Simulation summary

- Al(CH3)2Cl(ads) on RuAl(100) (Al-term., 6.5 CH3/nm² preadsorbed), 1.07 nm² surface supercell: rev-vdW-DF2 (remark: an adsorbed state may be short-lived) intramolecular Al–C bond length of the adsorbed species 1.96 Å, intramolecular Al–Cl bond length of the adsorbed species 2.15 Å
- Al(CH3CH(CH2)CH3)3 adsorbed on Al-terminated θ-CuAl2(001) precovered with 5.5 I per nm², 1.83 nm² surface supercell: rev-vdW-DF2 (remark: it may split as it lands; the search may have missed a lower arrangement of the layer) intramolecular Al–C bond length of the adsorbed species 2.00 Å, length of the longest C-C bond within the adsorbed species 1.54 Å